Calculated properties

## InGaZnO<sub>4</sub> in the amorphous state, O atom (bonded to 3 In; 3.11 Å from the defect) at an O vacancy holding one H (charge -1; as H on metal; the missing O was bonded to 2 In and 1 Ga; nearest metals Ga at 2.1 Å, Ga at 2.3 Å, In at 2.6 Å, In at 2.8 Å and In at 3.5 Å)
DFT (r2SCAN) results
remark: not checked against measurements; a learned potential made the glass; it may ionize in a larger cell; metals trap two of the electrons, and in HSE06 such forms are almost never as stable as charge +1; without the cell's charged background, about 0.2 eV higher per unit of positive charge; with the core hole its sign may differ
O 1s binding energy shift without final-state effects, relative to the O average in the defect-free film: -0.64 eV
O 1s binding energy shift without final-state effects, relative to the same atom in the absence of the defect: 0.24 eV